DFT results

We ran PBEsol on the band of the Al-C stretch of CH3 bonded to Al (one mode per cell) at the reacting site before the step AlMe2* → AlMe* + Me* (earlier: AlMe3 monomer dissociates at its bond to Me) on amorphous InGaZnO4 with no adsorbates (1.2 nm² cell) (remark: such values missed their lab check in r2SCAN+rVV10; one small patch, and a learned potential made the glass) and found that its vibrational frequency in the harmonic approximation is 545 cm^-1.
We ran r2SCAN+rVV10 on the band of the antisymmetric C-H stretch of CH3 bonded to C (6 modes per cell) at the reacting site after the step O-HfCl3* + tBuOH → O-HfCl2(OtBu)* + HCl (earlier: HfCl4 binds at O-H and loses Cl as HCl) on α-cristobalite SiO2(101) surface with 4.9 single silanol groups per nm² (1.6 nm² cell) (remark: not checked against measurements; the product may have lower forms) and found that its IR intensity per cell with the field normal to the surface is 22 km/mol.
When an Os substitutional on Si in 4H-carborundum (4H polytype, charge -1, spin 1/2, on the hexagonal site of Si, about Cs symmetry, nucleus: C with 4 Si at 1.88 to 1.90 Å, 4.77 Å from the atom with the most spin) is calculated with r2SCAN on HSE06 geometries, the spin density integrated over the atom's Voronoi cell is 0.011 electrons.
When vacancy-assisted Zn migration in dititanium nitride (Ti2N) (space group P4_2/mnm, no. 136) (on Ti's site, paired with a vacancy of Ti) is calculated with r2SCAN (remark: not checked against measurements), the solute–vacancy binding energy (positive = attractive) is 0.30 eV.
We ran r2SCAN+rVV10//rev-vdW-DF2 on the reaction CH3CH2I* → C2H5* + I* on Ru(0001) precovered with 2.9 tmm per nm² (1.02 nm² cell, tmm: trimethylenemethane) (remark: the same calculation in rev-vdW-DF2 missed its lab check on clean surfaces' barriers; it binds differently on the clean surface) and found that its change in transition-state energy from the clean surface, with both energies relative to the gas is 1.80 eV.
When a Ru substitutional on Y in cubic yttrium sesquioxide (space group Ia-3, no. 206) (on the 8a site with 6 O neighbours at a mean 2.28 Å, in the growth that favours it most, with chemical potentials relative to the elements of 0 eV for Ru and -6.74 eV for Y) is calculated with r2SCAN with HSE06 band edges (remark: an unsure finite-size correction; not checked against measurements), the E_f(q = +4, EF = E_VBM) is -3.79 eV and the E_f(q = -4, EF = E_VBM) is 21.32 eV.
When bilayer α-In2Se3-type Al2Te3 with both fourfold sides at the interface, sliding from AcBbA BcCaB to AcBbA CaAbC stacking (sites lettered from the bottom, anions in capitals) is calculated with r2SCAN+rVV10 (remark: not checked against measurements), the unit-cell parameter frozen at the single-layer value is 4.085 Å, the magnitude of the electrostatic potential difference between the vacua on either side of a lone α-In2Se3-type Al2Te3 layer on this lattice is 1.431 V, the electrostatic potential step change (top − bottom, in vacuum) is 24.0 mV, the switchable 2D polarisation (half the magnitude of the change in vertical dipole per unit area) is 0.106 pC/m, the interlayer binding energy Eb is 14.62 meV/Å² and the critical shear stress for interlayer sliding is 254 MPa.
We ran PBEsol on HSE06 geometries on a Fe substitutional on Ga next to a Sc substitutional on Ga in wurtzite gallium mononitride (space group P6_3mc, no. 186) (charge +1, spin 2, about C1 symmetry, nucleus: Ga with 4 N at 1.93 to 1.99 Å, 3.19 Å from the atom with the most spin) and found that its ⁶⁹Ga nuclear quadrupole coupling eQV_zz/h is 14.4 MHz and its spin density integrated over the atom's Voronoi cell is 0.015 electrons.
We ran r2SCAN+rVV10 on scandium and molybdenum co-doped tetragonal-phase ZrO2 (P42/nmc), at 12.5% and 6.25% of cation sites, respectively (stress-free, one quasi-random Zr26Sc4Mo2O64 cell) and found that its mean atomic charge of Sc from Bader analysis is 2.14 e, its mean atomic charge of Zr from Bader analysis is 2.70 e, its mean atomic charge of Mo from Bader analysis is 2.83 e and its mean atomic charge of O from Bader analysis is -1.32 e.
We ran r2SCAN on an O atom (bonded to 2 In, 1 Ga and 1 Zn; 3.23 Å from the defect) at interstitial H (charge -1; as a hydroxyl; nearest metals Ga at 2.2 Å, Ga at 2.7 Å, Ga at 2.7 Å, Ga at 2.8 Å and In at 3.0 Å) in amorphous In-Ga-Zn oxide (In:Ga:Zn = 1:4:1) (remark: not checked against measurements; a learned potential made the glass; metals trap two of the electrons, and in HSE06 such forms are almost never as stable as charge +1; includes a lasting rearrangement of the glass; without the cell's charged background, about 0.2 eV higher per unit of positive charge; with the core hole its sign may differ) and found that its initial-state contribution to the O 1s binding energy shift from the average over O atoms in the defect-free film is -0.11 eV and its O 1s binding energy shift in the initial-state approximation, relative to the same atom without the defect is 0.28 eV.
When an In atom (bonded to 6 O; 2.88 Å from the defect) at interstitial H (charge -1; as H on metal; nearest metals In at 1.7 Å, Ga at 2.4 Å, Ga at 2.9 Å, In at 2.9 Å and In at 3.2 Å) in amorphous In-Ga-Zn-O (In:Ga:Zn = 3:1:1) is calculated with r2SCAN (remark: such values missed their lab check, which had only other elements; a learned potential made the glass; usually not the lowest form at this charge), the ¹¹⁵In NQCC (C_Q) is 276 MHz and the ηQ is 0.15.
When a Pt interstitial in B1 lead monoselenide (in the growth that favours it most, with chemical potentials relative to the elements of -0.03 eV for Pt) is calculated with r2SCAN+rVV10 with HSE06 band edges (remark: a lower state may be missing; the defect may not keep this charge in a larger cell; not checked against measurements), the E_f(q = +2, EF = E_VBM) is 1.61 eV, the E_f(q = +1, EF = E_VBM) is 1.41 eV and the E_f(q = -1, EF = E_VBM) is 2.59 eV.
We ran r2SCAN+rVV10 on the reaction NH2* + H* → NH3(g) (recombinative desorption) at two neighbouring top atoms (In-NH2 and In-H) on otherwise H-covered InN(0001) (H on three top atoms in four, 1.30 nm² cell) (remark: not checked against measurements; a structure isn't fully relaxed; its electronic state is in doubt; the surface rearranged as it relaxed) and found that its surface reaction energy excluding product desorption is -0.15 eV and its energy needed to release the adsorbed product into the gas phase is 1.47 eV.
We ran LAK on r2SCAN geometries on an O atom (bonded to 2 In and 2 Zn; 3.20 Å from the defect) at an O vacancy (charge 0; the missing O was bonded to 1 In and 3 Zn; nearest metals In at 1.4 Å, Zn at 1.9 Å, Zn at 2.0 Å, Zn at 2.2 Å and Zn at 3.2 Å) in amorphous In-Ga-Zn oxide (In:Ga:Zn = 2:1:3) (remark: such values missed their lab check; a learned potential made the glass) and found that its ¹⁷O QCC (C_Q) is 2.10 MHz.
We ran PBEsol at r2SCAN's lattice on a C substitutional on Si next to a Si monovacancy in zincblende Si0.5Ge0.5 (an ordered alloy, charge +1, Cs symmetry) (remark: the cell may be too small; may depend on the cell's size and k-points) and found that its mean separation of the defect's carbon atom from 4 neighbouring germanium atoms is 2.087 Å.
We ran rev-vdW-DF2//r2SCAN+rVV10 on the reaction WCl5 → WCl4* + Cl* (dissociative adsorption) on bare Re(0001) surface (1.05 nm² cell) (remark: r2SCAN+rVV10 missed its lab check on barriers; a barrierless path may exist; a lower path may exist) and found that its activation energy from the adsorbed state is 0.04 eV, its apparent activation energy (TS relative to the separated reactants) is -4.42 eV and its backward reaction barrier is 0.16 eV.
When an In vacancy near the interface of Al2O3 on In-terminated InP(001) (3.5 Å into the InP from interface 1, the upper cation-terminated (001) face of InP against Al2O3, at a site bonded to 4 P, Fermi level at the VBM of InP, against tetragonal In) is calculated with r2SCAN (remark: one site in one model; includes a wider rearrangement of the stack; not checked against measurements), the defect formation energy in charge state -1 is 3.77 eV.
We ran r2SCAN+rVV10//rev-vdW-DF2 on SiH4(ads) → SiH3(ads) + H(ads) on Si-terminated IrSi(011), axes b < a < c, at an Si precoverage of 7.6 nm⁻² (1.57 nm² cell) (remark: not checked against measurements) and found that its energy change of the surface reaction, each species adsorbed on its own is -1.16 eV.
When Ta on Hf's site next to interstitial H in HfO2 (space group Pca21) (charge -1, spin 1/2, about C1 symmetry, nucleus: Ta with 1 H at 1.82 Å and 7 O at 2.02 to 2.73 Å, part of the defect and with the most spin) is calculated with DD-PBE0 on HSE06 geometries (remark: transition-metal guests' couplings missed their lab check; much of the isotropic part may be the PAW potential's error; the PAW potential made test molecules' isotropic parts too large; the electron may be partly the host's own; the orbital term is left out, and may be large; the isotropic part lacks core polarization), the isotropic part a_iso of the ¹⁸¹Ta hyperfine tensor is -409 MHz.
When the gas-phase dissociative ionization e⁻ + ZrCp(NMe2) → ZrCp + NMe2⁺ (rearranged) + 2 e⁻ is calculated with r2SCAN-D4//ωB97X-D3(BJ) (remark: not checked against measurements; a ground state's spin is unsure), the 0 K thermochemical limit for the reaction is 9.60 eV.
When the adjacent Nb_W–F_Se complex in free-standing monolayer 2H-WSe2 is calculated with r2SCAN+rVV10 (remark: such values missed their lab check), the acceptor level (-/0) above Ev is 1.69 eV, the acceptor level (-/0) below Ec is 0.01 eV and the ε(0/-1) vs. vacuum is -3.65 eV.
When a Mo substitutional on Al in wurtzite aluminium nitride (net spin 3 μB at charge 0 and 4 μB at charge -1, in a metastable form at charge 0) is calculated with HISS (remark: this method missed its lab check), the acceptor level (-/0) above Ev is 4.75 eV and the acceptor level (-/0) below Ec is 1.87 eV.
When an N vacancy with added F near the interface of h-BN on monolayer MoS2 (1.8 Å into the h-BN from interface 1) is calculated with r2SCAN+rVV10 (remark: one site in one model; shallow levels aren't counted; includes a wider rearrangement of the stack; its depth differs with its charge), the stable defect charge at EF = EV of 1L-MoS2 is 2 e and the thermodynamically stable charge state q at EF = Ec of monolayer MoS2 is 0.00 e.
We ran RPBE//rev-vdW-DF2 on the WF6 adsorbate on a tetragonal WSi2(112) slab with Si termination and a pre-existing F adlayer of 14.5 atoms nm⁻² (1.24 nm² cell) (remark: the same calculation in rev-vdW-DF2 missed its lab check on clean surfaces; the surface itself rearranges; the layer rearranges into a lower form than its reference; may include a further rebuilding of the surface; it binds differently on the clean surface) and found that its ΔE_ads relative to the clean surface (positive = weaker adsorption) is 0.42 eV.